Calculated properties

With r2SCAN linear response, we obtain for BaReO₃ in Pm3̄m a magnon band width W_mag (linear-response method) of 348 meV, a paramagnetic Curie temperature θp from linear-response theory of -1110 K, a spin-wave velocity vsw from linear-response theory of 122.1 km s⁻¹ and a mean-field T_N from linear-response exchange constants of 1459 K.

With r2SCAN linear response, we obtain for RbCoAlAs₂ in P4₂/mmc a magnon band width W_mag (linear-response method) of 102 meV, a paramagnetic Curie temperature θp from linear-response theory of -415 K and a spin-wave velocity vsw from linear-response theory of 44.4 km s⁻¹.

With r2SCAN linear response, we obtain for potassium dithioferrate in C2/c a magnon band width W_mag (linear-response method) of 237 meV, a paramagnetic Curie temperature θp from linear-response theory of -2307 K and a spin-wave velocity vsw from linear-response theory of 97.9 km s⁻¹.

Calculations on Sr₃TiTcO₇ in I4mm with r2SCAN linear response yield a magnon band width W_mag (linear-response method) of 247 meV, a paramagnetic Curie temperature θp from linear-response theory of -1092 K and a spin-wave velocity vsw from linear-response theory of 105.7 km s⁻¹.

Calculations on KVWCl₆ in P1 (transition: Néel) with r2SCAN linear response yield a magnon band width W_mag (linear-response method) of 128 meV and a spin-wave velocity vsw from linear-response theory of 57.5 km s⁻¹.

With r2SCAN linear response, we obtain for RbPtF₃ in Pm3̄m a magnon band width W_mag (linear-response method) of 402 meV, a paramagnetic Curie temperature θp from linear-response theory of -1075 K and a spin-wave velocity vsw from linear-response theory of 157.7 km s⁻¹.

With r2SCAN linear response, we obtain for dicalcium cuprate in Cmcm a magnon band width W_mag (linear-response method) of 443 meV, a spin-wave velocity vsw from linear-response theory of 226.9 km s⁻¹ and a mean-field T_N from linear-response exchange constants of 491 K.

With r2SCAN linear response, we obtain for CsMo₂F₇ in P4/mmm a magnon band width W_mag (linear-response method) of 78 meV, a paramagnetic Curie temperature θp from linear-response theory of -413 K and a spin-wave velocity vsw from linear-response theory of 30.9 km s⁻¹.

Calculations on Sr₂CrOsO₆ in Pmma with r2SCAN linear response yield a magnon band width W_mag (linear-response method) of 159 meV, a paramagnetic Curie temperature θp from linear-response theory of -765 K and a spin-wave velocity vsw from linear-response theory of 50.8 km s⁻¹.

Calculations on Li₂FeTiO₄ in Cm with r2SCAN linear response yield a magnon band width W_mag (linear-response method) of 53 meV, a paramagnetic Curie temperature θp from linear-response theory of -376 K and a spin-wave velocity vsw from linear-response theory of 26.0 km s⁻¹.

Calculations on CuPdCr₄S₈ in F4̄3m with r2SCAN linear response yield a magnon band width W_mag (linear-response method) of 148 meV, a paramagnetic Curie temperature θp from linear-response theory of 520 K and a linear-response mean-field estimate of the Curie point of 520 K.

With r2SCAN linear response, we obtain for CsTiCl4 in P4/mmm a magnon band width W_mag (linear-response method) of 71 meV, a paramagnetic Curie temperature θp from linear-response theory of -134 K, a spin-wave velocity vsw from linear-response theory of 37.2 km s⁻¹ and a mean-field T_N from linear-response exchange constants of 131 K.

Calculations on CaFeO₂Br in P4mm with r2SCAN linear response yield a magnon band width W_mag (linear-response method) of 123 meV, a paramagnetic Curie temperature θp from linear-response theory of -1003 K and a spin-wave velocity vsw from linear-response theory of 50.1 km s⁻¹.

Calculations on K₂CuCd₂O₂(CO₃)₂ in Cmce with r2SCAN linear response yield a magnon band width W_mag (linear-response method) of 525 meV, a paramagnetic Curie temperature θp from linear-response theory of -322 K and a spin-wave velocity vsw from linear-response theory of 166.9 km s⁻¹.

With r2SCAN linear response, we obtain for TbCu3Fe4O12 in Im-3 a magnon band width W_mag (linear-response method) of 99 meV, a paramagnetic Curie temperature θp from linear-response theory of -866 K and a spin-wave velocity vsw from linear-response theory of 31.0 km s⁻¹.

Calculations on Li2FeN2 in Ibam with r2SCAN linear response yield a magnon band width W_mag (linear-response method) of 314 meV, a paramagnetic Curie temperature θp from linear-response theory of -1950 K and a spin-wave velocity vsw from linear-response theory of 117.2 km s⁻¹.